Computed values

Compound & Symmetry & Case & Functional & Remark & Result \\
\hline
NiPdGe & P4/nmm & r2SCAN structure & LAK + Boltzmann transport with a constant relaxation time & the same calculation in r2SCAN missed its lab check on Hall coefficients for a constant mean free path; the mean Hall coefficient's sign depends on the scattering that is assumed & 295 K ordinary Hall coeff. (low field, B along a, − for electrons, + for holes) -0.300 ×10⁻¹⁰ m³/C; normal Hall coefficient at 295 K in a weak magnetic field parallel to c (negative for n-type conduction) 0.316 ×10⁻¹⁰ m³/C; direction-averaged ordinary low-field Hall coefficient R$_H$ at 295 K (negative for electrons) -0.094 ×10⁻¹⁰ m³/C \\
adsorbed SiH$_3$SiH$_2$ on Ru(10-15) & - & - & rev-vdW-DF2 & an adsorbate has partly split; some starts fell apart, so it may be short-lived & q$_{Bader}$(ads) 0.39 e; ΔΦ$_{ads}$ at an area of 1.35 nm² per adsorbate -0.11 eV; highest harmonic vibrational frequency of the adsorbate 2133 cm-1 \\
the gas-phase dissociation InCl3(thf)⁻ (in loosely held pieces) → InCl3⁻ + THF & - & thf: tetrahydrofuran & ωB97M-V//ωB97X-D3(BJ) & not checked against measurements & ΔE of dissociation at 0 K 0.30 eV \\
the gas-phase dissociative ionization e⁻ + SiFI → SiF⁺ + I + 2 e⁻ & - & - & CCSD(T)//ωB97X-D3(BJ) & not checked against measurements & 0 K thermochemical threshold energy 10.38 eV \\
Si/Ti-terminated (131) surface of C54-type TiSi$_2$ containing one I-on-Ti point defect 2.8 Å deep & - & axes a < b < c, I relaxes off the site & RPBE on rescaled rev-vdW-DF2 geometries & the same calculation in rev-vdW-DF2 missed its lab check on pure metals; a host atom moved far off its site; metastable, as a structure with a displaced host atom lies over 1 eV lower & E$_f$(I_Ti) vs. HI(g) − 0.5 H$_2$(g) and solid Ti 6.21 eV \\
bare α-Al2O3(0001) & - & ordered monolayer of the carboxylic acid C19H38O2 (R-COOH → RCOO* + H*, R = octadecyl, H* on a surface anion) & BEEF-vdW on rev-vdW-DF2 geometries & not checked against measurements; a small difference, which magnifies errors & differential reaction energy per molecule from 3.41 to 5.11 molecules/nm² (negative = favorable) -2.1 eV \\
gaseous 1,4-C6H4F2 & - & name: 1,4-difluorobenzene & B2GP-PLYP-D3(BJ)//ωB97X-D3(BJ) & - & ionisation energy (vertical) 9.31 eV; first adiabatic ionization energy 9.03 eV \\
non-crystalline In–Ga–Zn oxide with [In]:[Ga]:[Zn] = 1:3:6 & - & Ga atom (bonded to 4 O; to 5 O without the defect; 3.63 Å from the defect) at an O vacancy holding two H (charge 0; as two H on metals; the missing O was bonded to 1 Ga and 3 Zn; nearest metals Zn at 2.0 Å, Zn at 2.1 Å, Ga at 2.6 Å, Zn at 2.8 Å and Zn at 3.3 Å) & HSE06 on r²SCAN geometries & such values missed their lab check; a learned potential made the glass; the sign means little, as η is near 1 & gallium-71 quadrupolar coupling C_Q 10.2 MHz \\
Sc(cyclo[C(CH2)CHCHCHCH])(MeCp) adsorbed on Al/Sc-terminated Al3Sc(111) & - & - & rev-vdW-DF2 & - & longest intra-adsorbate C-C bond length 1.50 Å \\
Bi$_3$SbTe$_6$ & R-3m, no. 166 & Al in an interstitial position, an ordered alloy, with the pure elements as reservoirs & rev-vdW-DF2 with HSE06 band edges & a lower state may be missing; not checked against measurements & energy of defect formation with the Fermi level at the gap centre 0.23 eV; ground-state defect charge for E$_F$ − E$_V$ = E$_g$/2 3 e \\
HfCl$_4$ on Ir(111) bearing a (2×2) quarter layer of O at fcc sites & - & coverage 0.98 per nm², intact & r²SCAN+rVV10 & - & deformation energy of the surface 0.33 eV; distortion energy of the adsorbate, E$_{dist}$,ads 1.61 eV; interaction energy between the deformed adsorbate and the deformed surface -4.46 eV; E$_{ads}$,nl (nonlocal dispersion part of the adsorption energy) -0.81 eV; zero-point vibrational energy difference upon adsorption 0.02 eV; highest harmonic wavenumber of the adsorbate 377 cm-1 \\
bare tungsten(110) & - & tetrakis(dimethylamido)molybdenum adsorbed on a full inhibitor layer of aniline (bound by aniline → C6H6N* + ½ H2; 2.0 per nm²), 1.48 nm² cell & optB88-vdW//r²SCAN+rVV10 & not checked against measurements & molecular ΔE$_{ads}$ (negative for binding) -1.07 eV \\
Re atom occupying an Ru site in amorphous Ru$_{50}$Ta$_{50}$ & - & mean over sites & PBEsol on r²SCAN geometries & the same calculation in r2SCAN missed its lab check; a learned potential made the glass; only 2 sites gave a value; sites were chosen for an easy hop of the host's atom & ΔE$_a$ vs Ru self-diffusion, vacancy hop (barrier difference − binding) 0.16 eV \\
SiIN(C(CH$_3$)(NCH$_3$))(CH$_3$) adsorbed on a nickel/silicon-terminated NiSi(111) slab & - & - & optB88-vdW//rev-vdW-DF2 & the same calculation in rev-vdW-DF2 missed its lab check & formation energy referenced to gas-phase CH$_4$, NH$_3$, SiH$_4$, HI and H$_2$ 1.19 eV \\
4H-SiC & P63mc & interstitial Fe, 4H polytype, charge -2, no free-carrier scattering, averaged over directions & PBEsol (partly with r²SCAN force constants) + T-matrix and Boltzmann transport & the same calculation in r2SCAN missed its lab check on dopants that give free carriers; the defect's scattering is probably a little low; from a small supercell, whose images affect the defect strongly & defect density required to reduce the lattice thermal conductivity by 10% at 300 K 4.3e+18 per cm³; defect density required to reduce the lattice thermal conductivity by 50% at 300 K 6.7e+19 per cm³ \\
native oxide of molybdenum, modeled as amorphous MoO$_3$ with 4.1 OH per nm² & - & tetrakis(tert-butoxo)hafnium adsorbed, 1.46 nm² cell, gas at 10 Pa & transition-state theory on ωB97M-V//r²SCAN+rVV10 & not checked against measurements; one patch of a glass that a learned potential made & log10(equilibrium coverage) of the molecularly adsorbed species at 250 °C, as a fraction of sites and with reactions neglected -7.0 \\
the fcc Rh(111) / L10 TiAl(101) junction & - & listed from the bottom up, matched at 13:6 surface cells, strained by up to 1%, each crystal's close-packed rows turned from the last one's by 16° & PBEsol + Landauer transport & the same calculation in r2SCAN missed its lab check on sharp joins of pure metals; an idealized interface; its magnetic state is unsure & spin-up resistance-area product 2.16 fΩ m²; spin-down RA product 2.16 fΩ m² \\
c-[CH$_2$CH$_2$CHCHCH$_2$CHCHCH]* + O* → c-[CH$_2$CHCHCH$_2$CHCHCHCH]* + OH* on Cu(111) & - & - & optB88-vdW//rev-vdW-DF2 & the same calculation in rev-vdW-DF2 missed its lab check & E$_{act}$ vs. separately adsorbed reactants 0.57 eV \\
YNi2B2 & C2/c & r2SCAN structure, axes b < c < a & r²SCAN + Boltzmann transport with a constant mean free path & this method missed its lab check; the bands' parts of the mean Hall coefficient nearly cancel, so unequal scattering could change even its sign; so anisotropic that a polycrystal's value can lie far from the mean & apparent Hall density at T = 295 K based on the magnitude of the average R$_H$ 11.7 ×10²² cm⁻³; carrier Hall mobility normalised to a mean free path of 1 nm at 295 K 0.338 cm2/V·s \\
an isolated pair of neutral He and In atoms & - & lowest electronic state found, relative to the separate atoms & scalar-relativistic Hartree-Fock & not checked against measurements & V(r = 0.07 Å) 11401.4 eV; V(r = 0.1 Å) 6611.5 eV; V(r = 0.125 Å) 4561.9 eV; V(r = 0.15 Å) 3318.4 eV; V(r = 0.2 Å) 1970.9 eV; V(r = 0.25 Å) 1281.2 eV \\
W–O bond cleavage in WO$_2$(OH)-OWO$_2$OH (a cluster model of WO$_3$) by HF$_2$⁻ in aqueous solution & - & 3 further explicit waters, etchant at 1 mol/L, a path on which the metal first binds the new group & B3LYP-D4/C-PCM & this method missed its lab check; rough, as its top isn't a saddle; the metal has fewer neighbors than in many solids, so may react far more easily than its film; the metal may hold too few waters; ωB97M-V's barriers on metals are below measured ones; forms with a further bridge, which can be much lower, were left out & Gibbs free energy increase at 25 °C between the two points that define the ωB97M-V barrier 36.8 kJ/mol \\
c-BN & - & Ni in an interstitial position, neutral, 1e20 defects/cm³, 300 K, relaxation-time approximation & r²SCAN + T-matrix and Boltzmann transport & this method missed its lab check; rough, as a distortion around the defect is nearly unstable & frequency up to which the spectral thermal conductivity integrates to 50% of κ$_{lat}$ 13 THz; phonon mean free path at 50% cumulative thermal conductivity 45 nm \\
GaAs & F-43m, no. 216 & As-site Si at the 90° Ga-core Shockley partial, Burgers vector 1/6⟨112⟩, line along ⟨110⟩, glide plane (111), core structure: glide set, with the double-period reconstruction, one defect per 16.0 Å of line & r2SCAN & this method missed its lab check in Si; includes the potential of a charged line, which depends on the cell & defect–dislocation binding energy at E$_F$ = E$_V$ + 0.21 eV, positive for attraction 0.57 eV; defect–dislocation binding energy at E$_F$ = E$_V$ + 0.82 eV, positive for attraction 0.01 eV \\
HBr adsorbed on the clean Pd(111) surface & - & coverage 0.95 per nm², reacted: split into Br (on Pd) and H (on Pd), 1 Br-H bond opened & rev-vdW-DF2 & the same calculation in r2SCAN+rVV10 missed its lab check & adsorption energy of the reacted state relative to the gas-phase molecule (negative if exothermic) -2.00 eV \\